crystal & case & functional & remark & change in ionisation energy from the bare film (from the bulk band edge, mean of both faces) [eV] \\
\hline
freestanding (101)-oriented ZrO$_2$ thin film 8 cation layers thick, cut from the ferroelectric orthorhombic Pca2_1 phase & polar axis c, with 1 × (O²⁻ added on the positive face and O²⁻ taken off on the negative face) per 37 Å² cell & r2SCAN+rVV10 & not checked against measurements; the bare film is only metastable & -0.64 \\